Simulation summary

compound, space group, functional, result
K2CaCd2O4, C2/m, r²SCAN + SOC, spin-orbit-induced spin splitting in the valence band 0.00 meV; valence-band spin-splitting strength α_v 0.00 eV Å; conduction band spin-splitting energy 0.00 meV; SOC-induced spin-splitting parameter α (conduction band) 0.00 eV Å
Mg2O4Pt, "Imma, No. 74", r²SCAN + SOC, spin-orbit-induced spin splitting in the valence band 0.00 meV; valence-band spin-splitting strength α_v 0.00 eV Å; conduction band spin-splitting energy 0.00 meV; SOC-induced spin-splitting parameter α (conduction band) 0.00 eV Å
B4Ba3H12O3, "Cmc21, No. 36", r²SCAN + SOC, spin-orbit-induced spin splitting in the valence band 0.00 meV; conduction band spin-splitting energy 0.00 meV
Bi2(SeO3)3, P21/c, r²SCAN + SOC, spin-orbit-induced spin splitting in the valence band 0.00 meV; valence-band spin-splitting strength α_v 0.00 eV Å; conduction band spin-splitting energy 0.00 meV; SOC-induced spin-splitting parameter α (conduction band) 0.00 eV Å
RbLiScF5, C2/c, r²SCAN + SOC, spin-orbit-induced spin splitting in the valence band 0.00 meV; valence-band spin-splitting strength α_v 0.00 eV Å; conduction band spin-splitting energy 0.00 meV; SOC-induced spin-splitting parameter α (conduction band) 0.00 eV Å
CsKSb2Zn2, "P-3m1, No. 164", r²SCAN + SOC, spin-orbit-induced spin splitting in the valence band 0.00 meV; valence-band spin-splitting strength α_v 0.00 eV Å; conduction band spin-splitting energy 0.00 meV; SOC-induced spin-splitting parameter α (conduction band) 0.00 eV Å
alpha-TiNBr, Pmmn, r²SCAN + SOC, spin-orbit-induced spin splitting in the valence band 0.00 meV; valence-band spin-splitting strength α_v 0.00 eV Å; conduction band spin-splitting energy 0.00 meV; SOC-induced spin-splitting parameter α (conduction band) 0.00 eV Å
B2Na5O13P3, "P21, No. 4", r²SCAN + SOC, spin-orbit-induced spin splitting in the valence band 0.00 meV; conduction band spin-splitting energy 0.00 meV